Simulation summary

Within PBE, hexagonal As3Cd4Cu [#187] is found to have an electronic DOS in a window of about ±0.2 eV centered on the Fermi energy of 0.332 states/eV per atom. orthorhombic TiW2 [#69] was studied in PBE, where its electronic DOS in a window of about ±0.2 eV centered on the Fermi energy equals 0.977 states/eV per atom and its average Fermi velocity equals 4.662 10⁵ m/s. cubic Ce3Sn [#221] was studied in WC, where its electronic DOS in a window of about ±0.2 eV centered on the Fermi energy equals 3.188 states/eV per atom, its average Fermi velocity equals 1.394 10⁵ m/s, its spin polarization near E_F equals 39.36 % and its largest single-site spin moment (m_max) equals 0.718 μ_B. Within MS2, orthorhombic B2CoFe [#38] is found to have an electronic DOS in a window of about ±0.2 eV centered on the Fermi energy of 0.545 states/eV per atom, an average Fermi velocity of 2.748 10⁵ m/s, a spin polarization near E_F of -21.48 % and a largest single-site spin moment (m_max) of 1.116 μ_B. hexagonal N2ReZn [#194] was studied in PBEsol, where its electronic DOS in a window of about ±0.2 eV centered on the Fermi energy equals 0.249 states/eV per atom. Within PBE, hexagonal HfN [#194] ((0001)-plane biaxial strain: -1.5%) (remark: doubtful: the k-mesh, or the interpolation on it, may be too coarse) is found to have an electronic DOS in a window of about ±0.2 eV centered on the Fermi energy of 0.265 states/eV per atom and an average Fermi velocity of 5.436 10⁵ m/s. orthorhombic CoCuGe2 [#31] ((100)-plane biaxial strain: -0.5%) was studied in PBEsol, where its electronic DOS in a window of about ±0.2 eV centered on the Fermi energy equals 0.393 states/eV per atom, its strain energy E_s equals 0.330 meV atom⁻¹ and its average in-plane stress (σ_xx + σ_yy)/2 (tensile > 0) equals -0.677 GPa. Within PBE, Li2CaSnO4 [P-3m1] (remark: doubtful) is found to have an electronic DOS in a window of about ±0.2 eV centered on the Fermi energy of 0.147 states/eV per atom. orthorhombic BrMoN [#65] (pressure: 6 GPa) was studied in r2SCAN, where its electronic DOS in a window of about ±0.2 eV centered on the Fermi energy equals 0.621 states/eV per atom. orthorhombic CoMnSc [#74] (shear strain of +3.38% between the [010] and [001] directions) was studied in BLYP (remark: not the ground state), where its electronic DOS in a window of about ±0.2 eV centered on the Fermi energy equals 0.911 states/eV per atom, its spin polarization near E_F equals 4.48 % and its largest single-site spin moment (m_max) equals 0.897 μ_B. cubic LuMgOsY [#216] (under uniaxial strain of +1.6% in the [110] direction) was studied in r2SCAN, where its electronic DOS in a window of about ±0.2 eV centered on the Fermi energy equals 0.574 states/eV per atom, its average Fermi velocity equals 4.661 10⁵ m/s, its strain energy E_s equals 1.467 meV atom⁻¹ and its uniaxial stress (tension positive) equals 1.382 GPa. Within PBE, rhombohedral C5Ta4Zr [#166] ((0001)-plane biaxial strain: -2%) is found to have an electronic DOS in a window of about ±0.2 eV centered on the Fermi energy of 0.278 states/eV per atom, a strain energy E_s of 17.87 meV atom⁻¹ and an average in-plane stress (σ_xx + σ_yy)/2 (tensile > 0) of -12.66 GPa. Within PBE+D3(BJ), TaNbO2S2 [Cm] (+2.4% biaxial strain in the (100) plane, other dimensions held) is found to have an electronic DOS in a window of about ±0.2 eV centered on the Fermi energy of 0.425 states/eV per atom, a strain energy E_s of 20.16 meV atom⁻¹ and an average in-plane stress (σ_xx + σ_yy)/2 (tensile > 0) of 8.287 GPa. Within PBEsol, cubic CoMo2 [#225] (pressure: 6 GPa) is found to have an electronic DOS in a window of about ±0.2 eV centered on the Fermi energy of 1.219 states/eV per atom. monoclinic Al2Ga2N3Sb [#6] (constrained to the Ga2Al2N3As lattice) was studied in LDA, where its electronic DOS in a window of about ±0.2 eV centered on the Fermi energy equals 0.159 states/eV per atom. hexagonal AuGeSc [#186] was studied in PBE+SOC (remark: doubtful), where its electronic DOS in a window of about ±0.2 eV centered on the Fermi energy equals 0.189 states/eV per atom. LaHgGa [P-6m2] was studied in PBE, where its electronic DOS in a window of about ±0.2 eV centered on the Fermi energy equals 0.778 states/eV per atom and its average Fermi velocity equals 4.128 10⁵ m/s. Within PBEsol, rhombohedral AuCoIn2Li4 [#160] (constrained to the Li4CoCuIn2 lattice) is found to have an electronic DOS in a window of about ±0.2 eV centered on the Fermi energy of 0.484 states/eV per atom. cubic CHf4N3 [#221] (pressure: 7.5 GPa) was studied in LDA (VWN), where its electronic DOS in a window of about ±0.2 eV centered on the Fermi energy equals 0.256 states/eV per atom. Within LDA, zinc blende NNb [#216] is found to have an electronic DOS in a window of about ±0.2 eV centered on the Fermi energy of 0.663 states/eV per atom. Within PBEsol, RuIrSi4 [P4/mmm] is found to have an electronic DOS in a window of about ±0.2 eV centered on the Fermi energy of 0.594 states/eV per atom. Ru4Rh [I4/mmm] was studied in r²SCAN+rVV10, where its electronic DOS in a window of about ±0.2 eV centered on the Fermi energy equals 1.034 states/eV per atom. TaSTe [P-6m2] was studied in PBEsol, where its electronic DOS in a window of about ±0.2 eV centered on the Fermi energy equals 1.081 states/eV per atom. Within WC, orthorhombic Ag3Ge2Zn3 [#25] is found to have an electronic DOS in a window of about ±0.2 eV centered on the Fermi energy of 0.331 states/eV per atom. Within PBEsol, tetragonal C2La6SnZn [#123] (constrained to the La6ZnGeC2 lattice) is found to have an electronic DOS in a window of about ±0.2 eV centered on the Fermi energy of 0.918 states/eV per atom. Within rSCAN, hexagonal NW [#194] is found to have an electronic DOS in a window of about ±0.2 eV centered on the Fermi energy of 0.393 states/eV per atom and an average Fermi velocity of 8.236 10⁵ m/s. tetragonal Te4Ti5 [#87] (pressure: 2 GPa) was studied in r²SCAN+rVV10, where its electronic DOS in a window of about ±0.2 eV centered on the Fermi energy equals 0.688 states/eV per atom. cubic TeZr [#225] was studied in r2SCAN, where its electronic DOS in a window of about ±0.2 eV centered on the Fermi energy equals 0.935 states/eV per atom. orthorhombic AlTh [#63] (ε = +3.6% along [100], all other strain components zero) was studied in r2SCAN, where its electronic DOS in a window of about ±0.2 eV centered on the Fermi energy equals 0.951 states/eV per atom, its average Fermi velocity equals 3.547 10⁵ m/s, its strain energy E_s equals 10.90 meV atom⁻¹ and its uniaxial stress (tension positive) equals 3.705 GPa. Within PBEsol+SOC, cubic PTl [#221] is found to have an electronic DOS in a window of about ±0.2 eV centered on the Fermi energy of 0.614 states/eV per atom. orthorhombic RhTe2 [#58] (under uniaxial strain of +1% in the [010] direction) was studied in PBEsol+SOC (remark: doubtful: the average over energy may be far from the value at the Fermi level itself, and can even change the other way), where its electronic DOS in a window of about ±0.2 eV centered on the Fermi energy equals 0.758 states/eV per atom. Within LDA, tetragonal Se2Sn2Te3Zn3 [#107] (pressure: 2 GPa) is found to have an electronic DOS in a window of about ±0.2 eV centered on the Fermi energy of 0.264 states/eV per atom.